Calculated properties

## Ac2O2Te [No. 164]
r2SCAN results
compression modulus: 79 GPa

## Cd14GeTe16 [I-42m]
r2SCAN+rVV10 results
compression modulus: 39 GPa

## NbCo5 [P4/mmm]
r2SCAN results
compression modulus: 223 GPa

## Na7O3(OH) [Cmc21]
r2SCAN+rVV10 results
compression modulus: 42 GPa

## Na2ZrO3 [C2/m]
r2SCAN results
compression modulus: 92 GPa

## Ag2ZnSiTe4 [No. 82]
r2SCAN results
compression modulus: 47 GPa

## Sc3AlC3 [No. 62]
r2SCAN results
compression modulus: 148 GPa

## Li2HoYTe4 [No. 10]
r2SCAN results
compression modulus: 38 GPa

## Fe3Zn [No. 225]
r2SCAN results
compression modulus: 162 GPa

## stannite-type Cu2HgSiTe4
r2SCAN results
compression modulus: 54 GPa

## CsSc13Ti6Se10S22 [No. 10]
PBEsol results
compression modulus: 20 GPa

## Tl2ThTe3 [Fddd]
r2SCAN+rVV10 results
compression modulus: 31 GPa

## GdMg11FeSi11O36 [P1]
r2SCAN results
compression modulus: 92 GPa

## BaLa3Y2Sb2Te4 [No. 123]
r2SCAN+rVV10 results
compression modulus: 54 GPa

## K6OS2 [P-62m]
r2SCAN+rVV10 results
compression modulus: 27 GPa

## Na2GeO3 [No. 36]
r2SCAN+rVV10 results
compression modulus: 63 GPa

## tetragonal CsN3 [No. 140]
r2SCAN results
compression modulus: 18 GPa
measured: bulk modulus = 18 GPa

## KBiS2 [Fd-3m]
r2SCAN+rVV10 results
compression modulus: 48 GPa

## L21 Co2MnSb
r2SCAN results
compression modulus: 182 GPa

## CeHf3O8 [No. 1]
r2SCAN results
compression modulus: 211 GPa

## Sc9B6N4H4 [No. 156]
r2SCAN results
compression modulus: 158 GPa

## GdAl31O48 [No. 1]
r2SCAN results
compression modulus: 249 GPa

## In2Ti2O7 [No. 227]
r2SCAN results
compression modulus: 206 GPa

## FeNiB2 [No. 59]
r2SCAN results
compression modulus: 271 GPa